Computed values

At the DFT (r2SCAN) level, K interstitial in a-Y₂O₃ (in charge state +1, mean value across supercells) (remark: a learned potential made the glass) shows a K Bader charge, transition-state configuration of migration of 0.76 e, a N↑ − N↓ at the saddle point of migration of 0 Bohr magnetons, a nearest-neighbour distance of K at the migration saddle point of 2.32 angstrom and a strain energy of the amorphous host at the migration saddle point of 1.69 eV.
According to r²SCAN+rVV10, one K atom on suspended single-layer 1H-MoS₂ with one O substituting for S on the upper side (adsorption minimum, atom coming from beneath the sheet) has a q_Bader(K) of 0.91 e and a minimum K–S separation of 3.09 angstrom.
According to DFT (r2SCAN), an extra K atom in amorphous SiO₂ with one OH group per six Si (charge state q = +1, lowest-energy site per supercell, averaged over supercells) (remark: the glass is a bond-switching model) has a q_Bader(K) of 0.91 e and a net spin moment of 0 Bohr magnetons.
According to DFT (r2SCAN), K interstitial in a-WN (relaxed from the largest voids, site-averaged) (remark: a learned potential made the glass) has a Bader charge of K at rest of 0.72 e, an atoms-in-molecules (AIM) volume of K at its stable site of 14.3 Å3, a m_K at the local minimum of 0.0 Bohr magnetons and a nearest-neighbor distance of K in the relaxed structure of 2.48 angstrom.
According to DFT (r2SCAN), potassium in place of an tantalum atom in amorphous TaN (unweighted average over sites) (remark: a learned potential made the glass) has a q_Bader(K) of 0.65 e, a V_Bader(K) of 13.0 Å3, an atomic magnetic moment of K of 0.0 Bohr magnetons and a separation of the potassium atom from its closest neighbor of 2.37 angstrom.
According to DFT (r2SCAN), an extra K atom in organosilicate glass (SiCOH), CH₂ bridge fraction 25% (in charge state +1, mean value across supercells) (remark: the glass is a bond-switching model) has a K Bader charge, transition-state configuration of migration of 0.88 e, a N↑ − N↓ at the saddle point of migration of 0 Bohr magnetons, a nearest-neighbour distance of K at the migration saddle point of 2.48 angstrom and a strain energy of the amorphous host at the migration saddle point of 0.52 eV.
At the DFT (r2SCAN) level, K interstitial in a-CaMgSi₂O₆ (in charge state +1, mean value across supercells) (remark: a learned potential made the glass) shows a K Bader charge, transition-state configuration of migration of 0.85 e, a N↑ − N↓ at the saddle point of migration of 0 Bohr magnetons, a nearest-neighbour distance of K at the migration saddle point of 2.46 angstrom and a strain energy of the amorphous host at the migration saddle point of 2.96 eV.
At the r²SCAN+rVV10 level, single K atom on freestanding pristine monolayer 1H-MoTe₂ (adsorbed state, relaxed) shows a q_Bader(K) of 0.88 e and a minimum K–Te separation of 3.42 angstrom.
At the DFT (r2SCAN) level, an extra K atom in phosphosilicate glass with one P to eight Si (charge +1, mean over cells' lowest sites) (remark: the glass is a bond-switching model) shows a q_Bader(K) of 0.91 e and a net spin moment of 0 Bohr magnetons.
According to DFT (r2SCAN), K interstitial in a-MgAl₂O₄ (charge state q = +1, lowest-energy site per supercell, averaged over supercells) (remark: a learned potential made the glass) has a q_Bader(K) of 0.82 e and a net spin moment of 0 Bohr magnetons.
At the DFT (r2SCAN) level, K interstitial in a-AlN (in charge state +1, mean value across supercells) (remark: a learned potential made the glass) shows a K Bader charge, transition-state configuration of migration of 0.65 e, a N↑ − N↓ at the saddle point of migration of 0 Bohr magnetons, a nearest-neighbour distance of K at the migration saddle point of 2.28 angstrom and a strain energy of the amorphous host at the migration saddle point of 3.95 eV.
At the DFT (r2SCAN) level, K interstitial in a-Si₂N₂O (in charge state +1, mean value across supercells) (remark: a learned potential made the glass; the guest binds to a flaw of the glass in some cells) shows an atoms-in-molecules charge of K in the pre-migration state of 0.87 e, a M_tot at the migration IS of 0 Bohr magnetons, a shortest interatomic distance to K in the initial state of migration of 2.63 angstrom and a strain energy of the glass in the initial state of migration of 0.15 eV.
At the rev-vdW-DF2 level, one K atom on free-standing monolayer 1H-TaS2 with O in place of one S of the upper face (where it lands from above) shows a q_Bader(K) of 0.90 e, a m_Hirshfeld(K) of 0.00 Bohr magnetons, a net spin moment of 0 Bohr magnetons, a minimum K–O separation of 2.54 angstrom, a minimum K–S separation of 3.28 angstrom and a minimum K–Ta separation of 3.86 angstrom.
According to r²SCAN+rVV10, one K atom on free-standing monolayer h-BN with a four-atom hole (one N and its three neighbours) (where it lands) has a q_Bader(K) of 0.88 e, a m_Hirshfeld(K) of 0.00 Bohr magnetons, a net spin moment of 1 Bohr magnetons, a minimum K–N separation of 2.75 angstrom and a minimum K–B separation of 3.06 angstrom.
At the DFT (r2SCAN) level, K interstitial in a-Ta₄N₅ (relaxed from the largest voids, site-averaged) (remark: a learned potential made the glass) shows a K Bader charge in the transition state for the lowest-barrier migration hop of 0.67 e, a Bader volume of K at the saddle point of the lowest-barrier hop of 14.2 Å3, a magnetic moment on K at the transition state for the lowest-energy-barrier hop of 0.0 Bohr magnetons and a first-neighbor distance of K at the saddle of the hop with the lowest activation energy of 2.30 angstrom.
According to r²SCAN+rVV10, one potassium atom on an unsupported 1H-WS₂ monolayer with two neighbouring sulfur vacancies on the upper side (adsorption minimum, atom coming from beneath the sheet) has a q_Bader(K) of 0.88 e, a m_Hirshfeld(K) of 0.01 Bohr magnetons, a net spin moment of 1 Bohr magnetons, a minimum K–S separation of 3.40 angstrom and a minimum K–W separation of 3.72 angstrom.
At the r²SCAN+rVV10 level, one K atom on free-standing pristine monolayer GaS (where it lands) shows a q_Bader(K) of 0.90 e and a minimum K–S separation of 3.12 angstrom.
According to DFT (r2SCAN), an extra K atom in porous organosilicate glass (SiCOH) with two methyl groups to three Si (charge 0, mean over cells) (remark: the glass is a bond-switching model; charge or spin leaves the guest in some cells) has a K Bader charge, transition-state configuration of migration of 0.45 e, a N↑ − N↓ at the saddle point of migration of 1 Bohr magnetons, a nearest-neighbour distance of K at the migration saddle point of 2.94 angstrom and a strain energy of the amorphous host at the migration saddle point of 0.13 eV.
According to r²SCAN+rVV10, single K atom on freestanding InSe monolayer with one Se vacancy in the top Se layer (as adsorbed, incident from above) has a q_Bader(K) of 0.88 e, a m_Hirshfeld(K) of 0.01 Bohr magnetons, a net spin moment of 1 Bohr magnetons and a minimum K–Se separation of 3.26 angstrom.
According to DFT (r2SCAN), a single K impurity atom in a borosilicate glass of composition four B to 15 Si (charge state q = +1, lowest-energy site per supercell, averaged over supercells) (remark: the glass is a bond-switching model) has a q_Bader(K) of 0.92 e and a net spin moment of 0 Bohr magnetons.
At the r²SCAN+rVV10 level, K adatom on a free-standing 1T-ZrS₂ monolayer containing a single top-layer S vacancy (as adsorbed, incident from above) shows a q_Bader(K) of 0.90 e, a minimum K–S separation of 3.16 angstrom and a minimum K–Zr separation of 4.11 angstrom.
According to DFT (r2SCAN), an extra K atom in amorphous Ta36Si14N50 (relaxed from the largest voids, mean over sites) (remark: a learned potential made the glass) has a K Bader charge in the transition state for the lowest-barrier migration hop of 0.70 e, a Bader volume of K at the saddle point of the lowest-barrier hop of 14.9 Å3, a magnetic moment on K at the transition state for the lowest-energy-barrier hop of 0.0 Bohr magnetons and a first-neighbor distance of K at the saddle of the hop with the lowest activation energy of 2.38 angstrom.
According to DFT (r2SCAN), K interstitial in a-WO₃ (charge state q = +1, lowest-energy site per supercell, averaged over supercells) (remark: a learned potential made the glass) has a q_Bader(K) of 0.94 e and a net spin moment of 0 Bohr magnetons.
At the DFT (r2SCAN) level, an interstitial K atom in amorphous SiOC with 9% C and no H (charge state q = +1, lowest-energy site per supercell, averaged over supercells) (remark: the glass is a bond-switching model) shows a q_Bader(K) of 0.93 e and a net spin moment of 0 Bohr magnetons.
At the DFT (r2SCAN) level, an extra K atom in amorphous TiO2 (charge +1, mean over cells) (remark: a learned potential made the glass) shows a K Bader charge, transition-state configuration of migration of 0.81 e, a N↑ − N↓ at the saddle point of migration of 0 Bohr magnetons, a nearest-neighbour distance of K at the migration saddle point of 2.33 angstrom and a strain energy of the amorphous host at the migration saddle point of 2.49 eV.
At the DFT (r2SCAN) level, K interstitial in a-Al₃O₃N (in charge state +1, mean value across supercells) (remark: a learned potential made the glass) shows a K Bader charge, transition-state configuration of migration of 0.72 e, a N↑ − N↓ at the saddle point of migration of 0 Bohr magnetons, a nearest-neighbour distance of K at the migration saddle point of 2.33 angstrom and a strain energy of the amorphous host at the migration saddle point of 2.79 eV.
According to DFT (r2SCAN), K interstitial in a-Ti₄₂C₁₇N₄₁ (relaxed from the largest voids, site-averaged) (remark: a learned potential made the glass) has a K Bader charge in the transition state for the lowest-barrier migration hop of 0.70 e, a Bader volume of K at the saddle point of the lowest-barrier hop of 14.8 Å3, a magnetic moment on K at the transition state for the lowest-energy-barrier hop of 0.0 Bohr magnetons and a first-neighbor distance of K at the saddle of the hop with the lowest activation energy of 2.37 angstrom.